Computed values

BaSn2 in Imma, orthorhombic
functional: r2SCAN meta-GGA
softest optical mode frequency at q = 0 (negative if unstable): 43.87 cm⁻¹

Zn2OSe in I-42d, tetragonal
functional: DFT (PBEsol)
softest optical mode frequency at q = 0 (negative if unstable): 81.00 cm⁻¹

SrCaNCl in P63mc
functional: r2SCAN meta-GGA
softest optical mode frequency at q = 0 (negative if unstable): 50.82 cm⁻¹
mean clamped-ion dielectric constant: 4.290
mean long-wavelength refractive index: 2.071
Δn (ne − no): -0.093

CaLa3 in P-6m2, hexagonal
functional: DFT (PBEsol)
softest optical mode frequency at q = 0 (negative if unstable): 23.93 cm⁻¹

SrHg2Ge2 in I4/mmm, tetragonal
functional: r2SCAN meta-GGA
softest optical mode frequency at q = 0 (negative if unstable): -40.85 cm⁻¹

Cs6Te2SeS in P3, trigonal, in the Fr6Te2SeS lattice
functional: HSE06 hybrid DFT
softest optical mode frequency at q = 0 (negative if unstable): 36.00 cm⁻¹

ZnGa3 in P-6m2, hexagonal, in the ZnAl3 lattice
functional: HISS
softest optical mode frequency at q = 0 (negative if unstable): -37.96 cm⁻¹

YHf2N3 in P-3m1, trigonal, under uniaxial strain of -2% in the [0001] direction
functional: HSE06 hybrid DFT
softest optical mode frequency at q = 0 (negative if unstable): 106.4 cm⁻¹

HfAu4Si in Cmmm, orthorhombic
functional: PET-MAD-S 1.6 (machine-learned potential)
softest optical mode frequency at q = 0 (negative if unstable): -58.56 cm⁻¹

ZnPS3 in C2/m, monoclinic
functional: r²SCAN+D3(BJ)
softest optical mode frequency at q = 0 (negative if unstable): 56.89 cm⁻¹

Nb5Mo3 in P4/mmm, tetragonal
functional: DFT (PBEsol)
softest optical mode frequency at q = 0 (negative if unstable): 57.87 cm⁻¹

Ba2InAl3 in Cm
functional: PET-OMat-S (machine-learned potential)
softest optical mode frequency at q = 0 (negative if unstable): 67.91 cm⁻¹

WMo2S2Se4 in Cm, monoclinic, [010] axis strained by +2.4%, remaining dimensions unchanged
functional: r²SCAN+D3(BJ)
softest optical mode frequency at q = 0 (negative if unstable): 94.38 cm⁻¹

Pb2Hg4Se3S3 in P1, triclinic, ε_biax = +1% in the (001) plane
functional: r2SCAN meta-GGA
softest optical mode frequency at q = 0 (negative if unstable): 15.09 cm⁻¹
mean clamped-ion dielectric constant: 8.387
mean long-wavelength refractive index: 2.896

VTaGe4 in C2/m, at 10 GPa
functional: PET-MAD-S 1.6 (machine-learned potential)
softest optical mode frequency at q = 0 (negative if unstable): 142.0 cm⁻¹

Pb2Sn2HgS5 in Cm, monoclinic, +1.5% (010) biaxial strain, out-of-plane dimension fixed
functional: MACE-MPA-0 (machine-learned potential)
softest optical mode frequency at q = 0 (negative if unstable): 23.37 cm⁻¹

SnCGeSi5 in Pmm2, orthorhombic, under +2.25% shear between [001] and [010]
functional: PET-MAD-S 1.6 (machine-learned potential)
softest optical mode frequency at q = 0 (negative if unstable): 81.53 cm⁻¹

Sr2Au3Ge in R-3m, rhombohedral
functional: r2SCAN meta-GGA
softest optical mode frequency at q = 0 (negative if unstable): 36.83 cm⁻¹

NaPVO4 in I-4, tetragonal, in the NaBVO4 lattice
functional: r2SCAN meta-GGA
remark: doubtful: the run may have ended in a false, metastable or unconverged electronic or spin state
softest optical mode frequency at q = 0 (negative if unstable): -920.9 cm⁻¹

NbTi2C2N in P3m1, trigonal
functional: MACE-MPA-0 (machine-learned potential)
softest optical mode frequency at q = 0 (negative if unstable): 134.5 cm⁻¹

wurtzite magnesium selenide in P6_3mc, hexagonal, ε_biax = -4.5% in the (10-10) plane
functional: HSE06 hybrid DFT
softest optical mode frequency at q = 0 (negative if unstable): 54.78 cm⁻¹

LaBiO2Se in P2_1/m, monoclinic, under uniaxial strain of -3% in the [001] direction
functional: r2SCAN meta-GGA
softest optical mode frequency at q = 0 (negative if unstable): 59.88 cm⁻¹
mean clamped-ion dielectric constant: 6.497
mean long-wavelength refractive index: 2.549

CaCuAl4Ge2 in R-3m, rhombohedral, in the CaAuAl4Ge2 lattice
functional: DFT (PBEsol)
softest optical mode frequency at q = 0 (negative if unstable): 73.90 cm⁻¹

Rb2CuBi in Cmcm
functional: DFT (PBEsol)
softest optical mode frequency at q = 0 (negative if unstable): 11.54 cm⁻¹

Mo5Al in Cmmm, orthorhombic
functional: r2SCAN meta-GGA
softest optical mode frequency at q = 0 (negative if unstable): 120.1 cm⁻¹

ZnHfN2 in I-42d, tetragonal
functional: DFT (PBEsol)
softest optical mode frequency at q = 0 (negative if unstable): 129.4 cm⁻¹
mean clamped-ion dielectric constant: 6.830
mean long-wavelength refractive index: 2.613
Δn (ne − no): 0.059

YScAl4 in F-43m
functional: DFT-LDA
softest optical mode frequency at q = 0 (negative if unstable): 180.3 cm⁻¹

HfAu2 in P6/mmm, hexagonal, in the HfCu2 lattice
functional: DFT (PBEsol)
softest optical mode frequency at q = 0 (negative if unstable): -43.67 cm⁻¹

In4GaAsP4 in Imm2, orthorhombic
functional: PET-OMat-S (machine-learned potential)
softest optical mode frequency at q = 0 (negative if unstable): 48.55 cm⁻¹
orientation-averaged phonon thermal conductivity at 300 K: 20.36 W m⁻¹ K⁻¹
orientation-averaged phonon thermal conductivity at 300 K for isotopically pure material: 20.49 W m⁻¹ K⁻¹

Ti4PtLi in P4/mmm, tetragonal, ε_biax = -1.6% in the (110) plane
functional: r2SCAN meta-GGA
softest optical mode frequency at q = 0 (negative if unstable): 113.0 cm⁻¹

AlGaNP in P1, triclinic, under uniaxial strain of +0.75% in the [100] direction
functional: DFT (PBEsol)
softest optical mode frequency at q = 0 (negative if unstable): 106.2 cm⁻¹

HfTeH2 in Pmn2_1, orthorhombic
functional: MACE-MPA-0 (machine-learned potential)
softest optical mode frequency at q = 0 (negative if unstable): 52.08 cm⁻¹